Computed values

Mg2Pd5ZnB2 [P4/mbm]; r2SCAN; E_form: -0.47 eV/atom
Mo3V4Ti [P4/mmm, No. 123]; r2SCAN; titanium 3d density of states at the Fermi energy per eV per titanium atom: 1.06; vanadium 3d density of states at the Fermi energy per eV per vanadium atom: 0.97; molybdenum 4d density of states at the Fermi energy per eV per molybdenum atom: 0.49
NaB3SeO7 [P21/c, No. 14]; r2SCAN; mean Na Bader volume: 8.8 Å³; mean B Bader volume: 1.5 Å³; mean Se Bader volume: 17.1 Å³; mean O Bader volume: 16.6 Å³
V2P2O7 [C2/m, No. 12]; r²SCAN+U shifted to the HSE06 gap; long-wavelength refractive index: 1.74; high-frequency dielectric constant: 3.02; n(589 nm): 1.76; static electronic birefringence: 0.026; birefringence (λ = 589 nm): 0.028; Abbe number: 56